We ran ωB97M-V//ωB97X-D3(BJ) on the reactant complex of the gas-phase ligand exchange Ni(CH2CHCH2)Cp + AlCl3 → Ni(CH2CHCH2)Cl + AlCpCl2 (singlet) (remark: not checked against measurements; spin-contaminated) and found that its enthalpy at 298 K relative to the separated reactants is -88.5 kJ/mol.
We ran r²SCAN+rVV10 on rescaled rev-vdW-DF2 geometries on Ag occupying a single Si vacancy 4.2 Å below the MnP-type RhSi(011) surface with Si termination (axes b < a < c) (remark: the same calculation in rev-vdW-DF2 missed its lab check on pure metals) and found that its substitution energy (Ag taken from solid Ag, Si returned to solid Si) is 3.67 eV.
When the tetragonal (P42/nmc) phase of HfO₂ doped with Al on 6.25% of cation sites, with 1.56% of the O sites vacant for charge compensation (stress-free, one quasi-random Hf30Al2O63 cell) is calculated with r²SCAN (remark: the same calculation in r2SCAN+rVV10 missed its lab check; the tetragonal cell is distorted, and is tetragonal only on average), the mean static permittivity (at fixed strain) is 29.8, the lowest principal static permittivity (at fixed strain) is 21.4, the middle principal static permittivity (at fixed strain) is 32.3 and the highest principal static permittivity (at fixed strain) is 35.6.
When the gas-phase dissociation IrHF3 → IrF3 + H is calculated with B2GP-PLYP-D3(BJ)//ωB97X-D3(BJ) (remark: not checked against measurements), the bond dissociation energy at 0 K is 2.45 eV.
When adsorbed BCl + adsorbed H → adsorbed HCl + adsorbed B over W(110) is calculated with r²SCAN+rVV10//rev-vdW-DF2 (remark: not checked against measurements), the reaction energy (each species adsorbed separately) is 1.87 eV.
When CF₄(ads) on a-SiO₂, OH site density 4.1 /nm² (coverage 0.69 per nm², intact) is calculated with r²SCAN+rVV10 (remark: this method missed its lab check; one small patch, and a learned potential made the glass; the surface is metastable, as it has a lower form), the adsorption energy (negative if bound) is -0.36 eV.
We ran r²SCAN on Br replacing O (Br_O) in α-Al₂O₃ and found that its distance from the Br atom to its nearest neighbour, O (charge +3) is 1.89 Å, its displacement of the Br atom from the lattice site (charge +3) is 0.71 Å, its distance from the Br atom to its nearest neighbour, Al (charge +2) is 2.18 Å, its displacement of the Br atom from the lattice site (charge +2) is 0.25 Å, its distance from the Br atom to its nearest neighbour, Al (charge +1) is 2.18 Å and its displacement of the Br atom from the lattice site (charge +1) is 0.17 Å.
We ran PBEsol on HSE06 geometries on C on N's site in wurtzite AlN (P63mc) (charge +1, spin 1, about C1 symmetry, nucleus: N with 4 Al at 1.87 to 1.90 Å, 3.05 Å from the atom with the most spin) and found that its isotropic ¹⁴N hyperfine coupling a is 1.43 MHz, its axial ¹⁴N hyperfine coupling b (A∥ = a + 2b) is 1.81 MHz, its quadrupole coupling eQVzz/h of ¹⁴N is 0.37 MHz and its net spin on the atom (in its Voronoi cell) is 0.068 electrons.
When a free pair of neutral titanium and iodine atoms (lowest electronic state found, head-on collision, by centre-of-mass energy) is calculated with scalar-relativistic r²SCAN (remark: not checked against measurements; r2SCAN's free Ti atom has a configuration that isn't the lowest in CCSD(T)), the distance of closest approach (at 1 eV) is 1.957 Å, the distance of closest approach (at 3 eV) is 1.875 Å, the distance of closest approach (at 10 eV) is 1.695 Å, the distance of closest approach (at 30 eV) is 1.452 Å and the distance of closest approach (at 100 eV) is 1.145 Å.
We ran transition-state theory on r²SCAN+rVV10 on HfI4 adsorbed on a full inhibitor layer of trimethoxy(propyl)silane (bound by Si(nPr)(OMe)3 + H* → SiC5H13O2* + CH4O; 2.5 per nm²) on OH-terminated amorphous HfO₂ (6.7 OH nm⁻²) (1.19 nm² cell, gas at 10 Pa) (remark: not checked against measurements; one patch of a glass that a learned potential made; with estimated vibrations) and found that its log10 of the equilibrium fractional coverage by the intact molecule, ignoring reactions (250 °C) is -9.8.
When P42/nmc HfO₂ containing 6.25 cation% Al, 3.12 cation% Si and compensating vacancies on 1.56% of O sites (stress-free, one quasi-random Hf29Al2SiO63 cell) is calculated with r²SCAN+rVV10 (remark: not checked against measurements; the tetragonal cell is distorted, and is tetragonal only on average), the shortest edge of the pseudocubic cell is 5.023 Å, the middle edge of the pseudocubic cell is 5.045 Å and the longest edge of the pseudocubic cell is 5.175 Å.
When antipolar orthorhombic (Pbca) Hf₀.₅Zr₀.₅O₂ doped with 6.25 cat.% Ti (clamped to the polar phase's (001) plane at -2% biaxial strain, in its own lowest orientation, one quasi-random Hf15Zr15Ti2O64 cell) is calculated with r²SCAN+rVV10, the effective coordination number of O is 3.4 and the mean bond length of O is 2.129 Å.